Within ωB97M-V/SMD//B3LYP-D4 with no outer waters, the TiCl<sub>2</sub>(OH)<sub>3</sub>(H<sub>2</sub>O)²⁻ ion in water solution (spin doublet, distorted octahedral coordination) is found to have a highest occupied molecular orbital (HOMO) energy of -6.979 eV, a LUMO energy (may be a diffuse state) of 0.733 eV, a solvation free energy (continuum model) of -810.9 kJ mol⁻¹ and a dipole moment about the center of mass of 5.92 D.
the uncharged aqueous species [MoO(C<sub>2</sub>H<sub>3</sub>O<sub>2</sub>)(OH)<sub>2</sub>(H<sub>2</sub>O)<sub>2</sub>] (distorted octahedral, doublet, ligand bound by 1 carboxyl O; ligand, in any protonation state: acetate) was studied in ωB97M-V/SMD//B3LYP-D4 with no outer waters, where its highest occupied molecular orbital (HOMO) energy equals -8.957 eV, its LUMO energy (may be a diffuse state) equals -0.017 eV, its solvation free energy (continuum model) equals -157.1 kJ mol⁻¹ and its dipole moment μ equals 13.79 D.
the uncharged aqueous species [CuBr<sub>2</sub>(H<sub>2</sub>O)<sub>3</sub>] (SPY-5, doublet) was studied in ωB97M-V/SMD//B3LYP-D4 with no outer waters, where its highest occupied molecular orbital (HOMO) energy equals -9.502 eV, its LUMO energy (may be a diffuse state) equals -1.449 eV, its solvation free energy (continuum model) equals -111.9 kJ mol⁻¹ and its dipole moment μ equals 7.40 D.
the Ge(C<sub>2</sub>H<sub>3</sub>O<sub>2</sub>)<sub>2</sub>(OH)<sub>4</sub>²⁻ ion in water solution (octahedral, singlet, ligand bound by 2 carboxyl O; ligand, in any protonation state: acetate) was studied in ωB97M-V/SMD//B3LYP-D4 with no outer waters, where its highest occupied molecular orbital (HOMO) energy equals -9.893 eV, its LUMO energy (may be a diffuse state) equals 0.920 eV, its solvation free energy (continuum model) equals -856.3 kJ mol⁻¹ and its dipole moment about the center of mass equals 9.00 D.
the [Sr(C<sub>2</sub>O<sub>4</sub>)(OH)(H<sub>2</sub>O)<sub>5</sub>]⁻ anion in water (distorted dodecahedral, singlet, ligand bound by 2 carboxyl O; ligand, in any protonation state: oxalate) was studied in ωB97M-V/SMD//B3LYP-D4 with no outer waters, where its highest occupied molecular orbital (HOMO) energy equals -9.286 eV, its LUMO energy (may be a diffuse state) equals 0.518 eV, its solvation free energy (continuum model) equals -481.2 kJ mol⁻¹ and its dipole moment about the center of mass equals 22.26 D.